DFT results

We ran rVV10 on a 2D sheet of MgI2 (R-3m) (3 layers) and found that its E_vac − E_CBM is 3.1 eV.
We ran GGA-PBEsol on Rh2Co8Pt (C2/m) and found that its magnetic moment per atom is 1.4 μ_B/atom.